Computed values

| Compound | Symmetry | Case | Theory | Remark | Calculated electronic band gap [eV] | experimental value |
|---|---|---|---|---|---|---|
| YSc2N3 | P-3m1 | -0.8% biaxial strain in the (0001) plane | PBEsol | - | 0.00 | - |
| alpha-Ge3N4 | - | - | HSE06@PBE | - | 3.72 | - |
| LaSbIn2O6 | No. 164 | - | PBEsol | - | 0.79 | - |
| LaLuO3 | P3m1 | - | GW (G0W0@PBE) | doubtful | 4.69 | LaLuO3 (perovskite, Pnma): optical gap = 5.6 eV |